HSE06 gives Ag$_2$HgGeSe$_2$Te$_2$ in Fmm2 (uniaxially strained by +3% along [100], zero transverse strain) a computed lowest direct band-gap energy E$_{dir}$ of 0.464 eV, a strain energy of 4.851 meV atom⁻¹ and a σ$_{uniaxial}$ (tensile > 0) of 1.653 GPa.
DD-r2SCANH predicts that calcium hafnium oxide in Cmcm has a computed lowest direct band-gap energy E$_{dir}$ of 6.007 eV.
DD-RSH-CAM gives CdSiN$_2$ in I$\bar{4}$2d a computed lowest direct band-gap energy E$_{dir}$ of 4.004 eV.
r²SCAN predicts that CsBrF$_2$ in R$\bar{3}$m has a computed lowest direct band-gap energy E$_{dir}$ of 3.733 eV.